Simulation summary

Q: What does ωB97M-V//PBE0-D3(BJ) give for the gas-phase reaction Al(CH3CH(CH2)CH3)I2 → Al(CH3CHCH2)I2 + CH3 (remark: not checked against measurements)?
A: The ΔH_298K of reaction is 328.5 kJ/mol.

Task: estimate the r2SCAN+rVV10//PBE0-D3(BJ) result for the gas-phase reaction CH3C(O)CHO → OCHCO + CH3 (remark: not checked against measurements).
Answer: ΔH_298K of reaction 303.8 kJ/mol

Task: estimate the rev-vdW-DF2//PBE0-D3(BJ) result for the gas-phase reaction Zn(C2H5)Cl → ZnCl + C2H5 (remark: not checked against measurements).
Answer: ΔH_298K of reaction 275.9 kJ/mol

Task: estimate the PW6B95-D3(BJ)//ωB97X-D3(BJ) result for the gas-phase oxidative insertion of Ru(tmm)(CO)2 into N2H4 to form Ru(NH2)2(tmm)(CO)2 (tmm: trimethylenemethane) (remark: the same calculation in ωB97M-V missed its lab check on transition metals' reaction enthalpies; a species has a lower, rearranged form).
Answer: 298 K reaction enthalpy 43.3 kJ/mol

Task: estimate the r2SCAN-D4//PBE0-D3(BJ) result for the gas-phase reaction cyclo[C(CH(CH3)2)CH2CH2C(CH3)CHCH] → cyclo[C(CH(CH3)2)CHCH2C(CH3)CHCH] + H (remark: not checked against measurements).
Answer: ΔH_298K of reaction 289.2 kJ/mol

Q: What does ωB97M-V//ωB97X-D3(BJ) give for the gas-phase ligand exchange Ni(CH2CHCH2)Cp + Al(CH3)3 → Ni(CH3)Cp + Al(CH2CHCH2)(CH3)2 (remark: not checked against measurements)?
A: The 298 K reaction enthalpy is 96.7 kJ/mol, the reaction Gibbs energy ΔrG at 100 °C and 1 bar is 81.5 kJ/mol, the reaction Gibbs energy ΔrG at 200 °C and 1 bar is 77.0 kJ/mol, the reaction Gibbs energy ΔrG at 300 °C and 1 bar is 72.4 kJ/mol and the reaction Gibbs energy ΔrG at 400 °C and 1 bar is 67.8 kJ/mol.

Task: estimate the PBE0-D3(BJ) result for the gas-phase reaction Si2Cl6 + NH3 → Si(SiCl3)Cl2(NH2) + HCl.
Answer: ΔH_298K for the reaction 22.9 kJ/mol and ΔS(298 K, 1 bar) for the reaction 19 J/(mol K)

Task: estimate the r2SCAN-D4//PBE0-D3(BJ) result for the gas-phase reaction SiHF3 → SiF2 + HF (remark: not checked against measurements).
Answer: ΔH_298K of reaction 307.6 kJ/mol